La3Al4Sn2 in C2/m by DFT-r2SCAN (remark: metallic, and in good metals electrons carry most of the heat) → ratio of bulk to shear moduli (K/G) 1.35, longitudinal sound velocity 4.95 km s⁻¹, transverse sound velocity 3.02 km s⁻¹, mean sound speed 3.33 km s⁻¹, Debye temperature θD 333 K, minimum lattice thermal conductivity κ_min 0.69 W/mK
La5Ge2C2 in Pbam by DFT-r2SCAN → L* value 76, a* (CIELAB colour) -1, color parameter b* 2, CIE 1976 a,b chroma 2